DFT results

Task: estimate the r²SCAN result for Al (Fm-3m) (in uniaxial strain normal to (110), lateral lattice held) (remark: past the first instability in r2SCAN).
Answer: separation of the neighboring aluminum atoms pulled apart most under tensile loading to 36% strain 3.835 Å